Computed values

Crystal	System	Method	Remark	Result
unsupported 6-cation-layer HfO2 (001) slab cleaved from the monoclinic P21/c phase	1 × (O → 2 F) per face per cell, cell area 26 Å²	HSE06 on r²SCAN+rVV10 geometries	this method missed its lab check; the k-mesh can miss a band edge	ionisation energy (from the bulk band edge, mean of both faces) 8.44 eV
unsupported 5-cation-layer ZrO2 (-111) slab cleaved from the monoclinic P21/c phase	+3% equibiaxial strain, adsorbate-free	one-shot HSE06 on r²SCAN+rVV10 orbitals and geometries	not checked against measurements; the k-mesh can miss a band edge	ionisation energy (mean of both faces) 7.45 eV; electron affinity (mean of both faces) 2.27 eV; calculated band gap (counting any surface states) 5.18 eV
a free-standing (101) film of 6 cation layers cut from polar orthorhombic (Pca21) Hf0.5Zr0.5O2	polar axis c, Hf and Zr in alternate planes, 1×2 cell, with 1 × (O²⁻ added on the positive face and O²⁻ taken off on the negative face) per 74 Å² cell	HSE06 on r²SCAN+rVV10 geometries	not checked against measurements; the k-mesh can miss a band edge	ionisation energy (polarization's positive face) 7.45 eV; ionisation energy (polarization's negative face) 6.80 eV; electron affinity (polarization's positive face) 2.48 eV; electron affinity (polarization's negative face) 1.82 eV; calculated band gap (counting any surface states) 4.98 eV
6-cation-layer α-Ga2O3(11-20) slab (corundum, R-3c) in vacuum	H2O adsorbed on both surfaces at 4 per 39 Å² each, indexed to lattice parameters 5.0, 5.0 and 13.4 Å	r²SCAN+rVV10	the same calculation in HSE06 missed its lab check; some molecules are loosely bound and turn easily; sensitive to the arrangement of H; the k-mesh can miss a band edge	ionisation energy (from the bulk band edge, face with the higher vacuum level) 7.33 eV; ionisation energy (from the bulk band edge, face with the lower vacuum level) 7.29 eV
freestanding rutile-type SnO2 (P42/mnm) nanosheet with (110) faces and a thickness of 4 cation layers	+2% equibiaxial strain, adsorbate-free	one-shot HSE06 on r²SCAN+rVV10 orbitals and geometries	this method missed its lab check; the k-mesh can miss a band edge	ionisation energy (from the bulk band edge, mean of both faces) 8.93 eV
freestanding MgO thin film with (100) surfaces and 8 cation layers derived from the Fm-3m rocksalt structure	2×2 cell, with 1 × (O replaced by 2 F) on each face per 35 Å² cell	one-shot HSE06 on r²SCAN+rVV10 orbitals and geometries	this method missed its lab check; the k-mesh can miss a band edge	ionisation energy (from the bulk band edge, mean of both faces) 7.81 eV
a free-standing (100) film of 6 cation layers cut from θ (C2/m) Al2O3	indexed on a 11.8 × 2.9 × 5.6 Å cell, at +2% biaxial strain, bare	HSE06 on r²SCAN+rVV10 geometries	this method missed its lab check; the k-mesh can miss a band edge	ionisation energy (from the bulk band edge, mean of both faces) 7.72 eV
6-cation-layer unsupported (112) slab of anatase TiO2 (space group I41/amd)	4 H2O adsorbed on each surface per 29 Å² cell	HSE06 on r²SCAN+rVV10 geometries	not checked against measurements; some molecules are loosely bound and turn easily; sensitive to the arrangement of H; the k-mesh can miss a band edge	ionisation energy (mean of both faces) 8.09 eV; electron affinity (mean of both faces) 4.17 eV; calculated band gap (counting any surface states) 3.92 eV
a free-standing (100) film of 6 cation layers cut from rock salt (Fm-3m) AlN	bare	r²SCAN+rVV10	not checked against measurements; the k-mesh can miss a band edge	ionisation energy (mean of both faces) 4.94 eV; electron affinity (mean of both faces) 1.13 eV; calculated band gap (counting any surface states) 3.80 eV